r2SCAN + a Boltzmann size-effect model predicts that B19 AuCd [Pmma] ((100) top surface, current in that plane and perpendicular to [010], single crystal with fully diffuse surfaces) (remark: not checked against measurements; its bulk resistivity comes from a calculation that missed its lab check) has a resistivity of a 5 nm wide square wire at 295 K of 30.3 μΩ-cm, a resistivity of a 10 nm wide square wire at 295 K of 18.9 μΩ-cm and a resistivity of a 20 nm wide square wire at 295 K of 13.2 μΩ-cm.

RPBE + a Boltzmann size-effect model predicts that cubic Au2TiAl [Fm-3m, no. 225] ((110) top surface, current in that plane and perpendicular to [1-10], single crystal with fully diffuse surfaces) (remark: not checked against measurements; its bulk resistivity comes from a calculation that missed its lab check; the lattice has imaginary phonons at 295 K in one or more functionals) has a resistivity of a 5 nm wide square wire at 295 K of 72.0 μΩ-cm, a resistivity of a 10 nm wide square wire at 295 K of 61.5 μΩ-cm and a resistivity of a 20 nm wide square wire at 295 K of 56.3 μΩ-cm.

r2SCAN + a Boltzmann size-effect model gives hexagonal close-packed Os ((11-20) top surface, current along [0001], single crystal with fully diffuse surfaces) (remark: not checked against measurements) a resistivity of a 5 nm wide square wire at 295 K of 10.2 μΩ-cm, a resistivity of a 10 nm wide square wire at 295 K of 8.07 μΩ-cm and a resistivity of a 20 nm wide square wire at 295 K of 6.91 μΩ-cm.

PBEsol + a Boltzmann size-effect model gives hexagonal LuPdIn [P-62m, no. 189] (averaged over orientations, single crystal with fully diffuse surfaces) (remark: not checked against measurements; its bulk resistivity comes from a calculation that missed its lab check) a resistivity of a 5 nm wide square wire at 295 K of 87.1 μΩ-cm, a resistivity of a 10 nm wide square wire at 295 K of 66.5 μΩ-cm, a resistivity of a 20 nm wide square wire at 295 K of 56.2 μΩ-cm and a resistivity of a 50 nm wide square wire at 295 K of 50.3 μΩ-cm.